Computed values

Sc8Bi3SbS4 [No. 42] by DFT (r2SCAN) → mean atomic volume 22 Å³ per atom
Ti2Rh6B [No. 225] by SCAN+rVV10 → computed band gap 0.0 eV
PtAg4 [R-3m] by r²SCAN+SOC → electronic DOS in a window of about ±0.4 eV centered on the Fermi energy 0.321 states/eV per atom
NbNiAs, (100) film, ~9 Å thick, outermost As replaced by Sb by DFT-PBEsol → computed band gap 0.0 eV
La2Pd4AgSi3 [P-4m2], Li substituting for Pd (site 2 of 3), 1 in 16 by r²SCAN+SOC → electronic DOS in a window of about ±0.4 eV centered on the Fermi energy 0.529 states/eV per atom
Li2CrO2F [No. 164], Co incorporated on the Li sublattice, on 1 of 8 sublattice sites by HSE12 (remark: not the ground state) → computed largest energy gap near the Fermi level 2.954 eV, computed HOMO-LUMO energy gap ΔE_HL 2.954 eV, net spin magnetization integrated over the cell 14 μ_B, maximum local spin moment 2.611 μ_B
YPd2Sn2 [No. 129], (100) surface plane, film thickness 4.4 Å by DFT (r2SCAN) → work function φ 4.1 eV
Sr2Au6Zn3 [No. 167] by vdW-DF2 → electronic DOS in a window of about ±0.4 eV centered on the Fermi energy 0.349 states/eV per atom
Ni2B [I4/mcm] by HISS → electronic DOS in a window of about ±0.4 eV centered on the Fermi energy 0.348 states/eV per atom
ordered Ga0.5Al1.5NAs [No. 6], neutral Al on the Ga site, 32-atom supercell, referenced to the pure elements by OFR2 (remark: doubtful: it includes the strain energy of another functional's geometry) → formation enthalpy -1.0 eV
Cu11Al [P-62m] by HSEsol → computed band gap 0.0 eV
HfSiC2 [No. 186], Sb incorporated on the Si sublattice (site 2 of 2), on 1 of 12 sublattice sites by HSE12 → computed largest energy gap near the Fermi level 1.051 eV, computed HOMO-LUMO energy gap ΔE_HL 0.349 eV, net spin magnetization integrated over the cell 1 μ_B, maximum local spin moment 0.110 μ_B
Pd6ZnIn5 [No. 12], Co incorporated on the Pd sublattice (next to 7 In, 6 Pd and 1 Zn), on 1 of 12 sublattice sites by hybrid DFT (HSE06) → electronic DOS in a window of about ±0.4 eV centered on the Fermi energy 0.259 states/eV per atom, spin polarization ratio near the Fermi energy -1.59 %, maximum local spin moment 1.963 μ_B
Pt3Ag2 [P-3m1] by SOGGA → electronic DOS in a window of about ±0.2 eV centered on the Fermi energy 0.870 states/eV per atom
In2Ga4As3Sb3 [No. 157], Cd incorporated on the In sublattice, on 1 of 6 sublattice sites by DFT (r2SCAN) → ΔE_sub 0.5 eV
Cu2GaAsSe4 [No. 121], (100) surface plane, film thickness 14.2 Å by hybrid DFT (HSE06) → IP 4.8 eV